Calculated properties

When Rb5O2Br [Cmcm] is calculated with r2SCAN+rVV10, the mean Bader atomic volume of rubidium is 30.0 Å³, the mean Bader atomic volume of oxygen is 22.0 Å³ and the mean Bader atomic volume of bromine is 46.9 Å³. When ScZrCoNi [F-43m] is calculated with r²SCAN, the mean Bader atomic volume of scandium is 10.6 Å³, the mean Bader atomic volume of zirconium is 14.8 Å³, the mean Bader atomic volume of cobalt is 19.4 Å³ and the mean Bader atomic volume of nickel is 19.6 Å³. We ran r²SCAN on Zr6ZnBi [Pm-3] and found that its mean Bader atomic volume of zirconium is 20.2 Å³, its mean Bader atomic volume of zinc is 23.7 Å³ and its mean Bader atomic volume of bismuth is 30.9 Å³. When BaRhIrGe2 [I-4m2] is calculated with r²SCAN, the mean Bader atomic volume of barium is 26.0 Å³, the mean Bader atomic volume of rhodium is 19.2 Å³, the mean Bader atomic volume of iridium is 22.4 Å³ and the mean Bader atomic volume of germanium is 19.6 Å³.